Formula  Case  Functional  Remark  Result
rutile SnO2(110), hydroxylated with 4.7 terminal OH/nm² and 4.7 bridging OH/nm²  reaction O-Sn(NMe2)3* + H2O → O-Sn(NMe2)2(OH)* + HNMe2 (co-reactant's ligand exchange; following O-H* + Sn(NMe2)4 → O-Sn(NMe2)3* + HNMe2; the grafted Sn is bonded to one O and one OH of the surface), in-plane supercell area 1.29 nm²  r²SCAN+rVV10  not checked against measurements; other bonds change too; sensitive to the slab's thickness  reaction energy (from the separated reactants to the separated products) -0.90 eV
methylated amorphous SiO2 (a model of SiOCH), with 2.8 Si-CH3 and 1.4 OH per nm², carrying the product of C-H* + RuO4 → C-(RuO4·H)*  reaction RuO2(OH)(μ-O)* + H2 → (RuO2(OH)(μ-O)·H2)* (with its H-H bond parted), in-plane cell area 1.45 nm²  HSE06-D3(BJ)//r²SCAN+rVV10  not checked against measurements; one patch of a glass that a learned potential made; the slab may have a lower form  reaction energy (from the separated reactants to the adsorbed products, with the surface annealed) -2.41 eV